First-principles data

Formula & Symmetry & System & Functional & Remark & Result \\
\hline
Al3Ni2 & P-3m1 & W_Al defect, 1a sublattice of Al & PBEsol + defect scattering theory & not checked against measurements & Tr(Δρ0)/(3c) (c → 0) 33.3 μΩ cm per at.% \\
Y_Al substitutional defect in an Mo(110)/amorphous Al2O3/Mo(110) metal-insulator-metal stack & - & distance 2.7 Å to the electrode's outermost atomic plane, interface 1, bonds to 4 O, 8.9×10¹³ cm⁻² & GGA-PBEsol & one site in one model; includes a wider rearrangement of the stack; another form of the defect shifts it differently; only its sign was checked against measurements & electron barrier shift (positive for an increase in effective work function) 0.30 eV \\
atomic Cl on the Si-terminated tetragonal MoSi2(112) surface & - & most favorable site, 1.2 Cl atoms nm⁻² & rev-vdW-DF2 & - & signed vertical distance of Cl above the clean slab's top atoms 2.23 Å; Cl–Si NN distance 2.11 Å; QTAIM charge of Cl -0.72 e \\
one Ni atom on free-standing monolayer 1H-MoS2 with two S vacancies, one in each face and as close as they can be & - & - & HSE06+rVV10 on r2SCAN+rVV10 geometries & not checked against measurements; the top is a crossing of two electronic states; assumes that the spin changes freely & penetration barrier through the sheet from the landing site 2.39 eV \\